| Compound | Symmetry | Case | Functional | Result |
|---|---|---|---|---|
| Al5BP6 | Cm | - | r²SCAN | energy of formation -0.6 eV/atom |
| ZnFeGeO4 | Pnma | - | PBE+U | largest spin moment on one atom 3.750 μB |
| BiSbTe3 | - | sheet | GGA-PBEsol | electron affinity 4.4 eV |
| β-Y2Si2O7 | C2/m | +0.8% uniaxial strain along [001] | mBJ | calculated band gap 6.7 eV |